First-principles data

## KNa<sub>2</sub>NiO<sub>2</sub> (#139), substitutional Sn impurity at the Ni site (Sn<sub>Ni</sub>), 1 in 5
r2SCAN results
remark: doubtful: the cells may be in different spin or electronic states, so their differences needn't come from the stated change
density of states N(E) averaged over approximately E<sub>F</sub> ± 0.4 eV: 0.093 states/eV per atom
electron spin polarization in an energy window around E<sub>F</sub>: -91.47 %
largest on-site spin moment: 0.865 Bohr magnetons

## ZrTeS<sub>4</sub> (#10), two-dimensional crystal, 3 layers
LDA results
remark: doubtful
effective mass of electrons: 0.39 m0

## CuCd<sub>2</sub>GaS<sub>4</sub> (#8), neutral Cu-site vacancy (V<sub>Cu</sub>), 32-atom cell
r2SCAN results
average displacement of first-nearest-neighbor atoms away from the defect site: -0.010 Å
maximum atomic displacement in the host lattice: 0.218 Å

## Ge2Si3 (C2/c), (001) surface, 9.3 Å film, hydrogen-capped
HSE06 results
slab thickness between the outermost non-H nuclei: 8.750 Å
d<sub>min</sub> (non-H atoms only): 2.333 Å